* Si(100)(2×1) with 0.5 ML NH2 and 0.5 ML H paired on each dimer, with NH2 confined to one side of the row, In atom (bonded to 3 C, and to N of the surface) of intact adsorbed InMe3, adsorption density 0.85 nm⁻²: HSE06 ΔSCF on r2SCAN+rVV10 geometries (remark: its lab check passed, but had no case like this; its calibration, in a metal, may not carry over) In 3d5/2 core-level binding energy (CLBE, from the surface's pre-adsorption vacuum level, aligned to one measured peak) 447.83 eV
* Co [Fm-3m, No. 225], isolated [100] nanowire with a diameter of 0.59 nm, made, periodic cell containing 9 atoms: DFT-PBEsol average change in bond distances from the unrelaxed bulk cut to the optimized geometry -2.9 %, largest center-to-center distance between atoms across the nanowire 4.6 angstrom
* monoclinic HfO2 [P21/c], interstitial Mo, net spin 1 μB at charge -1 and 0 μB at charge -2: HISS generalized coordinate change ΔQ, charge states -1/-2 6.22 amu^½ Å, largest atom displacement on changing charge state, -1/-2 0.32 angstrom
* surface dissociation step N2(ad) → 2 N(ad) on rhodium(111): rev-vdW-DF2 (remark: not checked against measurements) ΔE of reaction with adsorbates at infinite separation -0.35 eV
* reaction Ni(acac)* → Ni* + acac* on Al/Ni-terminated NiAl(110), acac: acetylacetonate: RPBE//rev-vdW-DF2 activation barrier relative to the adsorbed reactant 0.93 eV
* reaction ScCl3(AsH3)(g) + e⁻ → ScCl3⁺(g) + AsH3(g) + 2e⁻: r2SCAN-D4//ωB97X-D3(BJ) (remark: not checked against measurements) thermodynamic threshold energy at 0 K 11.43 eV
* low quartz (SiO2), S_O-S_O, charge +2, atom: O with 2 Si at 1.58 to 1.64 Å, 3.1 Å from the defect: PBEsol ΔSCF on r2SCAN geometries (remark: such values missed their lab check) O 1s core-level shift relative to the perfect crystal 1.98 eV
* AlMe2Cl adsorbed on Ru(0001), with a quarter layer of O in hcp hollows (2×2), molecular adsorption, coverage 0.99 nm⁻²: rev-vdW-DF2 (remark: not checked against measurements; counts from the monomer, though the vapour can be largely dimers) ΔE_ads (negative means binding) -2.03 eV